DFT results

According to RPBE, O vacancy near the amorphous Al2O3/amorphous InGaZnO4 interface (6.4 Å into the amorphous InGaZnO4 from interface 1, total charge 0, reaction: the O vacancy + H2 → 2 H on its cations) (remark: one path at one site in one model; an end point may not be fully relaxed; not checked against measurements) has an energy of the initial state relative to the neutral site alone and H2 in the gas of 0.94 eV.

At the DFT (r2SCAN) level, an O atom (bonded to 2 In and 1 Ga; 3.08 Å from the defect) at an O vacancy (charge +2; the missing O was bonded to 1 In and 2 Ga; nearest metals In at 1.8 Å, Ga at 1.9 Å, Ga at 2.2 Å, Ga at 3.5 Å and Zn at 3.7 Å) in non-crystalline In–Ga–Zn oxide with [In]:[Ga]:[Zn] = 1:2:1 (remark: such values missed their lab check; a learned potential made the glass; includes a lasting rearrangement of the glass) shows a quadrupole coupling C_Q of ¹⁷O of 3.50 MHz and a field-gradient asymmetry η of 0.71.

At the ωB97X-D3(BJ) level, gaseous Ti(O)H⁻ (triplet, anion of: hydridooxotitanium) shows a harmonic wavenumber (mode 1 of 3 in ascending order) of 444 cm-1, a harmonic wavenumber (mode 2 of 3 in ascending order) of 974 cm-1 and a harmonic wavenumber (mode 3 of 3 in ascending order) of 1327 cm-1.

At the r2SCAN+rVV10 level, the etch step (*Si)3Si(CH3) + H2O(g) → (*Si)2Si(CH3)(OH) + *SiH (H2O breaking the Si-Si back bond) on CH3-Si(111) (every atop Si site bearing one CH3) (1.15 nm² cell) shows a change in the cell's outward dipole (at the transition state, from the surface before the step) of 0.11 e Å, a Hirshfeld charge of the reacting O atom (at the transition state) of -0.14 e, a Hirshfeld charge of the reacting H atom (at the transition state) of 0.05 e and a change in the cell's outward dipole (with the products adsorbed, from the surface before the step) of 0.08 e Å.

At the LAK level, TiRuSi in Ima2, no. 46 (r2SCAN structure, axes c < a < b) shows a mean Fermi velocity of 2.90 ×10⁵ m/s.

At the DFT (r2SCAN) level, Cl at an interstitial site in ferroelectric LiNbO3 (remark: the guest may have taken a host atom's site; this charge state isn't settled) shows a Bader charge of the Cl atom (defect charge +5) of 1.80 e.

According to scalar-relativistic r2SCAN, the Sb–Tl pair (neutral atoms, isolated) (lowest electronic state found, the interaction energy over the bare nuclei's repulsion) (remark: not checked against measurements; lacks spin-orbit coupling, which matters here) has a screening function (1.2 Å apart) of 0.00294, a screening function (1.3 Å apart) of 0.00205, a screening function (1.4 Å apart) of 0.00143, a screening function (1.5 Å apart) of 0.00100, a screening function (1.6 Å apart) of 0.000691 and a screening function (1.8 Å apart) of 0.000315.

According to DFT (r2SCAN), Cu at a substitutional site in diamond-cubic Ge has a distance from the Cu atom to its nearest neighbour, Ge (charge -1) of 2.28 Å, a displacement of the Cu atom from the lattice site (charge -1) of 0.01 Å, a distance from the Cu atom to its nearest neighbour, Ge (charge -2) of 2.28 Å and a displacement of the Cu atom from the lattice site (charge -2) of 0.03 Å.

According to DFT (r2SCAN), TiFe in Pm-3m (r2SCAN structure) has a product ρλ of resistivity and mean free path (constant mean free path) of 21.7 ×10⁻¹⁶ Ω m².

According to r2SCAN-D4/SMD//B3LYP-D4, the B(OH)2-OSi(OH)3 + H3O⁺ acid hydrolysis reaction in water (B-O cleavage, borosilicate glass cluster model) (1 further explicit water, etchant at 1 mol/L, associative path) (remark: this method missed its lab check; in ωB97M-V/SMD it lies below a neighboring minimum, so is no barrier from that side; with so few waters the separated reactants lie too high, so the etchant seems too reactive) has a Gibbs energy of the second transition state relative to the separated reactants (H transfer, 25 °C) of 67.1 kJ/mol.

At the optB88-vdW//rev-vdW-DF2 level, cyclo[C(CH3)(O)CHCHCHCHCH]* → CH3C(O)CHCHCHCHCH* on Mo(110) (remark: not checked against measurements) shows a reaction energy (each species adsorbed separately) of -0.40 eV.

According to r2SCAN+rVV10//rev-vdW-DF2, CF3C(O)CCO* dissociation into CC(CF3)O* and CO* on Ir(211) (remark: the same calculation in rev-vdW-DF2 missed its lab check) has an activation barrier from the adsorbed reactant of 0.71 eV.

At the scalar-relativistic r2SCAN level, the Mg–Sr pair (neutral atoms, isolated) (lowest electronic state found) shows a highest occupied orbital energy (1.1 Å apart) of -2.80 eV, a highest occupied orbital energy (1.2 Å apart) of -2.96 eV, a highest occupied orbital energy (1.3 Å apart) of -2.95 eV, a highest occupied orbital energy (1.4 Å apart) of -3.00 eV, a highest occupied orbital energy (1.5 Å apart) of -3.05 eV and a highest occupied orbital energy (1.6 Å apart) of -3.09 eV.

According to DFT (r2SCAN), an O vacancy with added N near the interface of orthorhombic Hf0.5Zr0.5O2(100) on amorphous SiO2 (0.7 Å into the orthorhombic Hf0.5Zr0.5O2 from interface 1) (remark: one site in one model; includes a wider rearrangement of the stack; its depth differs with its charge; the same calculation in HSE06 missed its lab check) has a transition level above valence band of orthorhombic Hf0.5Zr0.5O2 (+4/+3) of 1.30 eV.

At the DFT (r2SCAN) level, Cl trapped at a vacancy of Al in Al3Sc in Pm-3m (remark: not checked against measurements) shows a log10 of the vacancies per host atom needed to trap half of the Cl (100 °C) of -47.0, a log10 of the vacancies per host atom needed to trap half of the Cl (400 °C) of -26.4 and a log10 of the vacancies per host atom needed to trap half of the Cl (800 °C) of -16.8.

According to transition-state theory on rev-vdW-DF2//r2SCAN+rVV10, the reaction [C6H6N]* + CoCp2 → C5H5* + [C6H6N]Co(C5H5) (CoCp2 = bis(cyclopentadienyl)cobalt) at a full inhibitor layer of aniline (bound by aniline → C6H6N* + ½ H2; 5.4 per nm²) on clean Cu(111) surface (1.48 nm² cell, gas at 10 Pa) (remark: not checked against measurements; a surface atom is drawn up, over an unknown barrier; an inhibitor lifts off the surface, over an unknown barrier; from a constrained structure, not a true saddle; with estimated vibrations) has a Arrhenius activation energy of the reaction from the adsorbed state (250 °C) of 3.12 eV, a log10 of the rate constant of the reaction from the adsorbed state in s⁻¹ (250 °C) of -18.9 and a log10 of the reaction probability per collision (250 °C) of -30.5.

According to r2SCAN+rVV10, one Xe atom in amorphous silicon oxycarbide with 9% C and no H (modelled as Si42C10O64) (at one cell's lowest site, centred 3.43 Å from the nearest atom of the undisturbed glass, closest contact Xe to O 3.47 Å, at rest) (remark: the glass is a bond-switching model) has a harmonic wavenumber of the guest with the glass held still (highest mode) of 60 cm-1, a harmonic wavenumber of the guest with the glass held still (2nd highest mode) of 30 cm-1 and a harmonic wavenumber of the guest with the glass held still (3rd highest mode) of 20 cm-1.

At the transition-state theory on rev-vdW-DF2//r2SCAN+rVV10 level, the reaction Ru(tmm)(CO)3 → Ru(tmm)(CO)2* + CO (Ru(tmm)(CO)3 = tricarbonyl(trimethylenemethane)ruthenium) at a full inhibitor layer of acetylacetone (enol) (bound by Hacac + OH* → C5H7O2* + H2O; 2.8 per nm²) on Cu2O(100) with 5.6 bridging OH per nm² (a model of copper's native oxide) (1.43 nm² cell, gas at 10 Pa) (remark: not checked against measurements; a higher saddle may lie on the way; from a constrained structure, not a true saddle; the constraint may raise the top; with estimated vibrations) shows a log10 of the rate constant of the reaction from the adsorbed state in s⁻¹ (250 °C) of -19.4.

According to rev-vdW-DF2, atomic Co adlayer on Si-terminated CoSi2(111) (1.12 nm² cell) has a work function (8.1 per nm²) of 4.68 eV and a mean Bader charge per adsorbate (8.1 per nm²) of -0.38 e.

At the r2SCAN ΔSCF level, a Zn atom (with a share of the trapped electrons; neighbours O at 1.93 and 2.03 Å; nearest metal Zn at 2.42 Å; 1.53 Å from the defect) at an O vacancy (charge 0; the missing O was bonded to 1 In and 3 Zn; nearest metals Zn at 1.5 Å, Zn at 1.7 Å, Zn at 1.8 Å, In at 2.3 Å and Zn at 3.3 Å) in non-crystalline In–Ga–Zn oxide with [In]:[Ga]:[Zn] = 1:1:4 (remark: not checked against measurements; a learned potential made the glass) shows a core-level Zn 2p binding-energy shift (relative to its element's mean in the defect-free film) of 0.81 eV.

According to scalar-relativistic Hartree-Fock, the Mg–Mo pair (neutral atoms, isolated) (lowest electronic state found, head-on collision, by centre-of-mass energy) (remark: not checked against measurements) has a distance of closest approach (at 1 eV) of 2.416 Å, a distance of closest approach (at 3 eV) of 2.066 Å, a distance of closest approach (at 10 eV) of 1.662 Å, a distance of closest approach (at 30 eV) of 1.321 Å, a distance of closest approach (at 100 eV) of 1.004 Å and a distance of closest approach (at 300 eV) of 0.726 Å.

According to hybrid DFT (HSE06), Se at the O position in monoclinic HfO2 in P2_1/c, no. 14 (on the O site with 3 Hf neighbours at a mean 2.08 Å, net spin 1 μB at charge +3 and 0 μB at charge +2) (remark: it has rearranged away from the named sites; one charge is never the lowest (negative U)) has a mass-weighted displacement ΔQ between the charge states (+3/+2) of 3.64 amu^½ Å and a largest displacement of an atom between the charge states (+3/+2) of 0.24 Å.

According to PBE0-D3(BJ), gaseous HfCl3(NCO) has a Hf-Cl distance (centre to ligand) of 2.308 Å, a Hf-N distance (centre to ligand) of 1.988 Å, an intrinsic atomic orbital charge on the central Hf of 1.32 e and a Bader charge on the central Hf of 2.48 e.

At the HISS level, Li at the In position in cubic InP in F-43m, no. 216 (net spin 0 μB at charge 0 and 1 μB at charge -1) (remark: from an extrapolated curve; such values missed their lab check) shows a relaxation energy (charge 0, from the geometry of charge -1) of 1.32 eV.